Calculated properties

HSE06 + one-dimensional multiphonon theory gives Au on a lattice site complexed with Se on a lattice site in diamond cubic silicon (space group Fd-3m) (total magnetic moment 2 μB for q = +1 and 1 μB for q = 0) (remark: the spin is unsure; from an extrapolated curve; such values missed their lab check badly, and real capture can be far faster) a direct non-radiative multiphonon capture cross-section for holes at 300 K, defect initially in charge state 0 of 8.1e-17 cm², a direct non-radiative multiphonon capture cross-section for holes at 150 K, defect initially in charge state 0 of 2.1e-18 cm², a direct non-radiative multiphonon capture cross-section for holes at 450 K, defect initially in charge state 0 of 4e-16 cm², a direct multiphonon hole capture coefficient at 300 K for the defect in charge state 0 of 1.3e-09 cm³/s and an E<sub>a</sub>(σ<sub>p</sub>) near 300 K, q = 0 before capture of 0.12 eV.
r²SCAN gives an O atom (bonded to 2 Ga and 1 Zn; 2.97 Å from the defect) at an O vacancy (charge +2; the missing O was bonded to 2 Ga and 1 Zn; nearest metals Zn at 2.2 Å, Ga at 2.9 Å, Ga at 3.4 Å, Ga at 3.4 Å and Zn at 3.4 Å) in amorphous Ga-Zn mixed oxide with a molar Ga-to-Zn ratio of 2:1 (remark: such values missed their lab check; a learned potential made the glass; includes a lasting rearrangement of the glass) a ¹⁷O NMR quadrupolar coupling parameter C_Q of 4.62 MHz and an EFG asymmetry parameter η of 0.53.
r2SCAN+rVV10//rev-vdW-DF2 gives CH2NH adsorbed on Al/Ru-terminated RuAl(110) (remark: the same calculation in rev-vdW-DF2 missed its lab check; the slab's lower magnetic state isn't used) an energy of adsorption (negative = exothermic) of -2.19 eV and a ΔE<sub>f</sub> (vs. CH<sub>4</sub>(g), NH<sub>3</sub>(g), H<sub>2</sub>(g)) of 0.50 eV.
r²SCAN gives a Zn atom (bonded to 4 O; 3.35 Å from the defect) at an O vacancy holding one H (charge -1; as H on metal; the missing O was bonded to 1 Ga and 2 Zn; nearest metals Zn at 1.4 Å, Ga at 1.6 Å, Zn at 2.3 Å, Zn at 3.2 Å and Zn at 3.3 Å) in amorphous Ga-Zn mixed oxide with a molar Ga-to-Zn ratio of 1:2 (remark: not checked against measurements; a learned potential made the glass; metals trap two of the electrons, and in HSE06 such forms are almost never as stable as charge +1; without the cell's charged background, about 0.2 eV higher per unit of positive charge; with the core hole its sign may differ) an initial-state ΔBE(Zn 1s) vs. the Zn mean in the defect-free film of 0.37 eV and an initial-state Zn 1s core-level binding energy shift relative to the same atom in the defect-free structure of 0.02 eV.
r2SCAN+rVV10 predicts that an S vacancy with added H near the interface of amorphous Al2O3 on monolayer MoS2 (1.5 Å into the monolayer MoS2 from interface 1) (remark: one site in one model; one charge is only metastable; the same calculation in HSE06 missed its lab check) has a defect level (-1/-2) above the valence band edge of monolayer MoS<sub>2</sub> of 2.08 eV.
harmonic transition-state theory on r2SCAN+rVV10//rev-vdW-DF2 predicts that the reaction Ir(MeCp)(cod)* → Ir(cyclo[C(CH2)CHCHCHCH])(cod)* + H* on Ir(111) (cod: 1,5-cyclooctadiene) (remark: the same calculation in rev-vdW-DF2 missed its lab check on barriers; an adsorbate's ring lies on the surface, and has nearly left its metal) has a log₁₀(k_−1/s⁻¹), reverse step, per site with θ = 1 for each reacting adsorbate, T = 300 °C of -18.7.
PBEsol ΔSCF on r2SCAN geometries predicts that Al on La's site next to Sr on La's site in hexagonal La2O3 (space group P-3m1) (charge -1, atom: Al with 4 O at 1.79 to 1.81 Å, part of the defect) (remark: such values missed their lab check, which had only other elements) has an Al 2p core-level binding energy shift relative to substitutional Al on the La site in charge state 0 of -0.16 eV.
PBE0-D3(BJ)/SMD//B3LYP-D4 with 12 explicit outer waters gives the aqueous half-reaction [TiOCl(H2O)4]⁺ + H⁺ + e⁻ ⇌ [TiCl(OH)(H2O)4]⁺ (remark: the method's mean absolute error on like measurements is 0.19 V) a standard reduction potential on the SHE scale of 0.00 V.
GGA-PBEsol predicts that the band of the symmetric N-H stretch of weakly hydrogen-bonded NH2 bonded to Hf and Si (one mode per cell) at the reacting site before the step N-H* + N-HfCl3* → (N)2HfCl2* + HCl (earlier: HfCl4 binds at N-H and loses Cl as HCl) on NH<sub>2</sub>/NH-terminated β-Si<sub>3</sub>N<sub>4</sub>(0001) (6.0 NH<sub>2</sub> nm⁻², 6.0 NH nm⁻²) (cell area 1.5 nm²) (remark: such values missed their lab check in r2SCAN+rVV10) has a harmonic vibrational wavenumber ν̃ of 3331 1/cm.
rev-vdW-DF2 gives the band of the O-H stretch of OH bonded to Si (one mode per cell) at the reacting site after the step Hf-O-H* + ZnEt2 → Hf-O-ZnEt* + C2H6 (earlier: HfCl4 binds at O-H and loses Cl as HCl, then H2O replaces the grafted group's Cl with OH, releasing HCl (three times)) on α-cristobalite SiO<sub>2</sub>(101) surface with 4.9 single silanol groups per nm² (cell area 1.6 nm²) (remark: the product may have lower forms) a ⟨d⟩ of the stretching bonds of 0.975 Å.
HSE06 ΔSCF on r2SCAN+rVV10 geometries predicts that a surface O atom (bonded to 2 Hf, and to Nb of the adsorbate; 0.6 Å below the adsorbate-free surface's top heavy atom) beside intact adsorbed NbCl5 on hydroxyl-covered monoclinic HfO<sub>2</sub>(-111) with OH densities of 2.3 nm⁻² (terminal) and 2.3 nm⁻² (bridging) (at a coverage of 0.76/nm²) (remark: its lab check passed, but had no case like this; a bond of the surface opens) has an E<sub>B</sub>(O 1s) (adsorbate-free surface E<sub>vac</sub> = 0, calibrated to one experimental line) of 536.00 eV and an O 1s chemical shift referenced to the substrate's own O 1s line of 0.80 eV.
r2SCAN on HSE06 geometries predicts that a substitutional N impurity at the O site complexed with an Al vacancy in theta-aluminum oxide (charge +3, spin 1/2, on the Al site with 4 O at a mean 1.77 Å and the O site with 3 Al at a mean 1.83 Å, about Cs symmetry, nucleus: O with 1 N at 1.34 Å and 3 Al at 2.15 to 2.17 Å, 1.34 Å from the atom with the most spin) (remark: in a test radical the isotropic part was over 25% off the all-electron value) has an isotropic part of the ¹⁷O hyperfine tensor of -39.4 MHz and an anisotropic ¹⁷O hyperfine coupling constant b (A∥ = a + 2b) of -26.8 MHz.
r2SCAN+rVV10 gives Ta(NtBu)(NEt2)3 adsorbed on bare Pt(111) (coverage 0.60 per nm², intact) (remark: this method missed its lab check) an adsorption energy, defined as E(adsorbate/surface) − E(surface) − E(free adsorbate) of -3.64 eV.
DD-RSH-CAM predicts that an O interstitial defect in antimonselite (antimony triselenide) (remark: a lower state may be missing; this method missed its lab check) has a highest stable defect charge state of 2 e and a minimum stable charge state of -2 e.
r²SCAN gives Ge at the Cu(111)/α-quartz SiO<sub>2</sub>(0001) coincidence interface with O-terminated SiO<sub>2</sub> (substitutional at the Cu site under greatest compression, 0.66 nm² per solute, 4:1 supercell matching, rotation 0°, in-plane strain in SiO<sub>2</sub> of 2.8% and 2.8%) (remark: not checked against measurements; an idealized interface, with no sites tried inside the SiO2) a solute segregation energy, referenced to a substitutional site in bulk Cu (negative values favour segregation) of 0.13 eV.
r2SCAN + T-matrix and Boltzmann transport predicts that a Co interstitial defect in 3C-silicon carbide (space group F-43m) (q = +1, S = 2/2, without phonon–carrier scattering, n<sub>def</sub> = 1×10²⁰ cm⁻³) (remark: this method missed its lab check on dopants that give free carriers; the defect's scattering is probably a little low; leaves out scattering by the defect's spin or reorientation; may not be converged in the phonon mesh) has a phonon thermal conductivity at 300 K including only the defect's force-constant perturbation and not its mass of 280 W/m·K.
GGA-PBEsol gives charge-compensated La/Sc co-doped polar orthorhombic ZrO<sub>2</sub> (Pca2_1) with La on 6.25% and Sc on 6.25% of cation sites and vacancies on 3.12% of O sites (cell and ions relaxed to zero stress, single Zr<sub>28</sub>La<sub>2</sub>Sc<sub>2</sub>O<sub>62</sub> SQS cell, single-domain state, 1 along the long axis, 3 along P measured from the fluorite phase) (remark: not checked against measurements; a more distorted form of the stress-free polar phase is lower) an elastic stiffness coefficient c44 (Voigt notation) of 70 GPa, an elastic stiffness coefficient c55 (Voigt notation) of 63 GPa and an elastic stiffness coefficient c66 (Voigt notation) of 91 GPa.
r2SCAN+rVV10 gives SnSSe (S/Sn/Se, bottom to top) atop monolayer PtSe<sub>2</sub>, AbC BaC stacking (stacking listed bottom to top, anions in uppercase, layers strained to a common in-plane lattice constant) (remark: not checked against measurements) an energy referenced to the AbC AcB stacking order of -10.85 meV per unit cell, an interlayer spacing d (between the facing atomic planes) of 3.040 Å, a potential step ΔV (upper minus lower vacuum) of 244.5 mV, an in-plane rigid-layer mode frequency of 16.0 1/cm, an ω<sub>LBM</sub> (rigid layers) of 27.2 1/cm and a transferred electron density Δn (bottom layer → top layer) of 2.74 ×10¹² cm⁻².
rev-vdW-DF2//r2SCAN+rVV10 gives the etch step *GaF + HF(g) → *GaF-F + H (on 1 O), where F is shared with Ga (HF splitting its H-F bond; once the site has reacted with 1 HF) on bare β-Ga2O3(010) (1.37 nm² cell) (remark: not checked against measurements; a barrierless path may exist; a higher saddle may lie on the way; a lower path may exist; a surface atom is also pulled from its site; the molecule first splits at other atoms; the saddle covers only a later part of the step; the surface is metastable, as it has a lower form) an activation energy relative to the start of the reaction path of 0.58 eV and a saddle-point energy relative to the separated-reactant asymptote of -0.88 eV.
r²SCAN gives an O atom (bonded to 3 In and 1 Ga; 3.29 Å from the defect) at an O vacancy (charge +2; the missing O was bonded to 2 In and 1 Zn; nearest metals In at 1.7 Å, In at 2.4 Å, Zn at 2.8 Å, Ga at 3.1 Å and Zn at 3.5 Å) in In-Ga-Zn oxide (amorphous, 2:1:2 metal atomic ratio) (remark: not checked against measurements; a learned potential made the glass; without the cell's charged background, about 0.2 eV higher per unit of positive charge; with the core hole its sign may differ) an initial-state ΔBE(O 1s) vs. the O mean in the defect-free film of 0.41 eV and an initial-state O 1s core-level binding energy shift relative to the same atom in the defect-free structure of 0.28 eV.
LC-ωPBE-D3(BJ)/SMD//B3LYP-D4 predicts that the aqueous cleavage of the Si-O bond of Si-OH at a corner of the cube Si8O12, whose other corners bear H (a cluster model of SiO2) by HF2⁻ (3 further explicit waters, etchant at 1 mol/L, associative path) (remark: this method missed its lab check) has an overall free-energy barrier ΔG‡ (25 °C, largest climb from the reactants or any earlier minimum) of 62.3 kJ/mol and a lg(k/s⁻¹) per bond from Eyring theory at 25 °C and c(etchant) = 1 mol/L of 1.9.
r2SCAN+rVV10 gives the band of the O-H stretch of hydrogen-bonded OH bonded to Ga and In (one mode per cell) at the reacting site after the step O-H* + O-SiH2(NEt2)* → (O)2SiH2* + HNEt2 (earlier: SiH2(NEt2)2 binds at O-H and loses NEt2 as HNEt2) on OH-terminated amorphous InGaZnO<sub>4</sub> (6.9 OH nm⁻²) (cell area 1.2 nm²) (remark: such values missed their lab check in r2SCAN+rVV10; one small patch, and a learned potential made the glass; the product may have lower forms) a harmonic vibrational wavenumber ν̃ of 3317 1/cm and a vibrational wavenumber in the harmonic approximation with hydrogen exchanged for deuterium of 2421 1/cm.
TASK on r2SCAN geometries gives C-substituted GaAlAs<sub>2</sub> (P-4m2, 12.5% of the Al sublattice, dopant concentration 1.4×10²¹ cm⁻³) (ordered alloy, neutral dopants in a periodic supercell, undoped r2SCAN lattice parameters, without SOC) (remark: not checked against measurements) an E<sub>c</sub>(Γ) − E<sub>CBM</sub> in the undoped host of 0.159 eV, a Gamma-valley energy shift with respect to the CB edge due to doping of 0.333 eV, an energy of the conduction valley at 0.94 along Γ→M above the CBM, undoped host of 0.352 eV and a doping-induced change in the energy of the conduction valley at 0.94 of the way along Γ→M relative to the CBM of 0.036 eV.
LAK ΔSCF on r2SCAN geometries gives an In atom (neighbours O at 2.12, 2.13, 2.16 and 2.27 Å; H at 1.77 Å; nearest metal Ga at 3.17 Å; 1.77 Å from the defect) at an O vacancy holding two H (charge 0; as two H on metals; the missing O was bonded to 1 In, 1 Ga and 1 Zn; nearest metals Ga at 1.7 Å, Zn at 2.1 Å, In at 2.3 Å, Ga at 3.3 Å and Ga at 3.7 Å) in In-Ga-Zn oxide (amorphous, 1:4:1 metal atomic ratio) (remark: not checked against measurements; a learned potential made the glass) an In 3d core-level binding energy shift relative to the In average in the defect-free film of 0.03 eV.
DLPNO-CCSD(T)/CBS//B3LYP-D4 plus ωB97M-V/SMD solvation gives hydrolysis of the Si–O bond in the SiO<sub>2</sub> cluster model SiF<sub>3</sub>-OSi(OH)<sub>3</sub> by H2O in aqueous solution (no further explicit waters, etchant at 1 mol/L, associative path) (remark: this method missed its lab check) a G(reactant complex) − G(separated reactants) at 25 °C of 7.0 kJ/mol, a relative Gibbs energy of TS1 (Si-O formation, 25 °C, separated reactants taken as zero) of 28.7 kJ/mol, a relative free energy ΔG of the adduct IM1 at 25 °C (separated reactants taken as zero) of 25.7 kJ/mol, a Gibbs free energy of the second transition state (H transfer) relative to the separated reactants at 25 °C of 128.4 kJ/mol, a free energy of intermediate 2 (an adduct) with respect to the isolated reactants at 25 °C of 48.2 kJ/mol and a ΔG‡ for Si-O bond cleavage via TS3 measured from the separated reactants at 25 °C of 48.6 kJ/mol.
r2SCAN+rVV10 gives isolated Nb atom on substrate-free single-layer h-BN with a 21.8° misorientation tilt boundary of pentagons and heptagons having homonuclear N-N bonds (remark: not checked against measurements; a trap on the path costs more to leave; from below, a trap on the path costs more to leave; the highest hop lies on one face, not in the crossing) an out-of-plane diffusion barrier across the sheet from the top side, from the landing site of 0.92 eV and a through-sheet diffusion barrier from below, starting at the landing site of 0.92 eV.
r2SCAN-D4//ωB97X-D3(BJ) (ωB97X-V for some structures) gives the post-reaction complex of the ligand exchange RuOF<sub>4</sub> + GeH<sub>4</sub> → RuH(O)F<sub>3</sub> + GeH<sub>3</sub>F in the gas phase (S = 0) (remark: not checked against measurements) a H<sub>rel</sub> (298 K, separated reactants as zero) of -105.7 kJ/mol.
ωB97M-V//ωB97X-D3(BJ) predicts that the gas-phase dissociation Cu(acac)(py)⁺ → Cu(py) + acac⁺ (rearranged) (acac: acetylacetonato, py: pyridine) (remark: not checked against measurements; the double hybrid and the other functionals disagree) has a fragmentation energy at 0 K of 6.10 eV.
HSE06 on r2SCAN+rVV10 geometries predicts that B-Gd codoped zincblende AlN with 12.5% and 12.5% of the cations replaced, respectively (zero stress, one Al<sub>36</sub>B<sub>6</sub>Gd<sub>6</sub>N<sub>48</sub> special quasirandom structure (SQS)) (remark: not checked against measurements; 4f levels left out) has a valence-band maximum relative to that of the wurtzite phase, aligned at the anions of 0.04 eV and an E<sub>CBM</sub> − E<sub>CBM</sub>(wurtzite), aligned at the anions of -0.38 eV.
PBE0-D3(BJ) on r2SCAN+rVV10 geometries predicts that the reaction Ge-Se + H2 → Ge-H + H-Se of one molecule with one Ge-Se bond in amorphous GeSe (at one 2.4 Å bond picked as typical, with the attacked Ge bonded to 2 Se and 2 Ge, and the leaving Se to 2 Ge at an angle of 96° to the bond) (remark: the same calculation in r2SCAN+rVV10 missed its lab check on reaction energies; a learned potential made the glass) has an E(product) − E(empty glass) − E(free molecule) of 1.14 eV.
RPBE gives an ordered alloy with nitrogen at a site fraction x = 1/8 on the arsenic sublattice of GaAs (gallium arsenide) (space group F-43m) (F-43m Ga<sub>8</sub>As<sub>7</sub>N cell, zero net charge, [111] tensile loading, transverse and shear stresses relaxed) (remark: not checked against measurements; the structure may change to another form before the highest stress; earlier instabilities weren't tested; the guest probably rearranges at a first, lower peak) an ideal tensile strength (a later, higher peak of the true stress) of 7.33 GPa.
rev-vdW-DF2 predicts that an ordered monolayer of the amine C8H19N (R-NH2 → RNH2*, R = octyl) on adsorbate-free Al(111) surface (remark: not checked against measurements; a thicker slab binds a little more weakly; a small difference, which magnifies errors) has a grafting energy per additional molecule between grafting densities of 3.63 and 4.15 nm⁻² (negative = favourable) of -0.8 eV and a grafting energy per additional molecule between grafting densities of 4.15 and 4.84 nm⁻² (negative = favourable) of -0.9 eV.